Simulation summary

hexagonal GeSb4Te7 (P-3m1), +2.4% biaxial strain in the (0001) plane; r2SCAN+rVV10; lowest optical phonon at the zone centre (negative if imaginary): -39.83 cm⁻¹
CaH2O2, sheet, +3% biaxial strain in its plane; PW91; lowest optical phonon at the zone centre (negative if imaginary): 224.4 cm⁻¹
MgCdHg2S4 (Pmm2), on the lattice of MgCdHg2Se4; HSE06@PBE; calculated smallest direct gap: 1.282 eV
GeSi₂ (P3m1, #156); MACE-MPA-0 (machine-learned potential); energy of formation: 0.0 eV/atom